DFT results

1. zinc-blende GaBi (space group F-43m), (110) surface, 9.0 Å film: DFT-PBEsol VBM depth below vacuum 4.1 eV